First-principles data

Y2PdGa in P21/m, (111) surface / r2SCAN meta-GGA / surface energy: 1.13 J/m²